Computed values

Formula; Space group; Case; Functional; Seebeck coefficient at 900 K and a carrier concentration of 1e+18 cm⁻³ [uV/K]; Seebeck coefficient at 900 K and a carrier concentration of 1e+19 cm⁻³ [uV/K]; Seebeck coefficient at 900 K and a carrier concentration of 1e+20 cm⁻³ [uV/K]; Seebeck coefficient at 900 K and a carrier concentration of 1e+21 cm⁻³ [uV/K]
Ba2La(CO3)3F; P21/m; hole carriers; r2SCAN + spin-orbit coupling; 709; 511; 313; 125